DFT results

Crystal  Space group  Case  Functional  Remark  Phonon-limited resistivity at 300 K [μΩ cm]  experiment
HfNbCGa  P63mc  in the unit cell of HfNbCSn  r2SCAN  -  35.4  -
TaW2Mo2  I4/mmm  -  r2SCAN  -  4.8  -
Y3Ru2Pt  P4/mmm  on the lattice of Y3Ru2Ni  PBEsol  -  6.8  -
MoRh5  P-62m  -  r2SCAN  -  17.0  -
Lu3Ag2Al  P-3m1  -  r2SCAN  -  35.3  -
Ti6ZrMoC4  R3m  -  r2SCAN  -  117.6  -
NiSnSb  R-3m  -  PBEsol  -  17.7  -
SrPd2Ga  R-3m  -  PBEsol  -  11.9  -
LuIr2  Fd-3m  -  r2SCAN  -  74.2  -
hcp cadmium  -  at 1.5 gigapascals  PBEsol  -  7.8  Cd (hcp, P63/mmc) at ambient pressure: resistivity = 7.5 μΩ cm (293 K)
ScTiSi  P4/nmm  -  PBEsol  -  46.9  -
Mg2Pd3Zn  P4/mmm  -  PBEsol  -  3.7  -
PdNi3Si4  Amm2  -2% biaxial strain parallel to (100)  r2SCAN  -  12.5  -
BaMg2Cu  R3m  in the unit cell of BaMg2Au  PBEsol  -  29.4  -
MgAl3  Pm-3m  in the unit cell of MgGa3  r2SCAN  -  4.5  -
W2Mo2Ge3Si5  P4mm  -  r2SCAN  -  16.8  -
ZnZrRuRh  F-43m  -  PBEsol  -  17.4  -
Sc3O  R-3c  -  r2SCAN  -  96.2  -
TiVGe4  F222  -  r2SCAN  -  27.1  -
Zr2NbAu  P4/mmm  -  PBEsol  -  31.6  -
rock-salt titanium nitride  Fm-3m  -  PBEsol  doubtful: two programs disagree under PBEsol  14.2  resistivity = 21.7 μΩ cm (bulk)
Ti6CSb  R-3  -  PBEsol  doubtful  72.6  -
TaNbMo  Imma  in the unit cell of ZrNbMo  r2SCAN  -  20.1  -
SrPdNiZn  R3m  -  r2SCAN  doubtful  16.8  -